DFT results

HSE06 ΔSCF on r2SCAN geometries run on h-BN in P6_3/mmc, #194, Mg(B)–H(i) center, at the measured lattice, charge 0, atom: Mg with 4 N at 1.91 to 2.16 Å and 1 H at 2.00 Å, part of the defect (remark: such values missed their lab check, which had only other elements; the frozen core may make Mg's shifts 10 to 20% too large) finished: Mg 2p binding energy minus that of magnesium substituting for boron in charge state -1 = 2.48 eV
PBEsol ΔSCF on r2SCAN geometries run on zinc blende GaAs, Mg(Ga)–Se(As) center, charge 0, atom: Mg with 3 As at 2.53 Å and 1 Se at 2.59 Å, part of the defect (remark: such values missed their lab check, which had only other elements; one k-point can split like atoms by about 0.3 eV; the frozen core may make Mg's shifts 10 to 20% too large) finished: Mg 2p binding energy minus that of magnesium substituting for gallium in charge state -1 = 0.61 eV